With r2SCAN, we obtain for an O atom (bonded to 4 In; 3.87 Å from the defect) at an O vacancy (charge 0; the missing O was bonded to 3 In and 1 Ga; nearest metals In at 2.1 Å, In at 2.1 Å, Ga at 2.2 Å, In at 2.4 Å and In at 2.6 Å) in amorphous In-Ga-Zn-O (In:Ga:Zn = 3:1:1) (remark: such values missed their lab check; a learned potential made the glass; it may ionize in a larger cell) a ¹⁷O C_Q of -2.21 MHz and an asymmetry η_Q of the quadrupole coupling tensor of 0.67.

With HSE06, we obtain for Zn on Si's site next to Zn on Si's site in diamond cubic Si in Fd-3m (charge -1, spin 1/2, about C2h symmetry, nucleus: Si with 4 Si at 2.34 to 2.36 Å, 2.34 Å from the atom with the most spin, mean of 4 alike) (remark: probably depends on the cell's size; the isotropic part lacks core polarization) a ²⁹Si a_iso of 1.57 MHz and a b(²⁹Si) (A∥ = a + 2b) of -2.42 MHz.

With ωB97M-V//r2SCAN+rVV10 with a CCSD(T) cluster correction, we obtain for the etch step (*Ge)2(*GeH)Ge(OH) + HF(g) + H2O(g) → (*Ge)2(*GeH)GeF + H2O(g) + H2O(g) (HF replacing OH, with H2O as the proton's relay) on germanium (100)-(2×1) whose dimers each hold one OH and one hydrogen, with all OH on the same side of the row (at a site where one Ge atom starts bonded to O at 1.80, Ge at 2.44, Ge at 2.45, Ge at 2.51 Å, 1.28 nm² cell) (remark: not checked against measurements) a co-adsorption energy of both molecules before reaction (negative if bound) of -1.28 eV, an overall reaction energy, separated reactants to separated products of -0.20 eV, a ΔE_rxn (separated reactants → adsorbed products, before desorption) of -1.05 eV and a total desorption energy of both gaseous products of 0.86 eV.

Calculations on an In atom (bonded to 5 O at 2.09 to 2.23 Å) in amorphous In-Ga-Zn-O (In:Ga:Zn = 10:1:1) (sample 4, generated by quenching, no defect introduced) with r2SCAN (remark: such values missed their lab check, which had only other elements; a learned potential made the glass; the sign means little, as η is near 1) yield a ¹¹⁵In quadrupolar coupling constant C_Q of 131 MHz and an asymmetry η_Q of the quadrupole coupling tensor of 0.96.

Calculations on Ge on Al's site in In3AlAs4 in P-43m (an ordered alloy) with HSE06 (remark: this method missed its lab check) yield a most positive stable charge state of 1 e and a lowest value of q among the stable charge states of 0.00 e.

With PBEsol + SOC + Landauer transport, we obtain for fcc Ir Σ5 (210)[001] symmetric tilt grain boundary with Ag segregant (solute in place of Ir, solute density per area 3.03 nm⁻²) (remark: the same calculation in r2SCAN missed its lab check on pure metals' clean boundaries; may not be converged) an impurity-induced excess boundary resistance (resistance × area) of 0.142 fΩ m², a RA product of 0.638 fΩ m², an average electron reflection coefficient of 55.5 % and a Landauer–Büttiker conductance per unit area of 0.8699 ×10¹⁵ S/m².

Calculations on removal of one neutral bromine atom from WOBr₂⁺ in vacuum to leave WOBr⁺ with ωB97M-V//ωB97X-D3(BJ) (remark: not checked against measurements) yield a dissociation energy at 0 K of 3.78 eV.

Calculations on [TaO(OH)₃(H₂O)₂](aq) + C₄H₇NO₄ ⇌ [Ta(C₄H₅NO₄)(OH)₃](aq) + 3 H₂O (ligand, in any protonation state: L-aspartate) with ωB97M-V/SMD//B3LYP-D4 with 12 explicit outer waters (remark: not checked against measurements, and ωB97M-V/SMD's mean absolute error on binding constants is 1.8 log units) yield a log_10 K (25 °C) of 3.4 and a standard Gibbs free energy of reaction at 25 °C of -19.4 kJ/mol.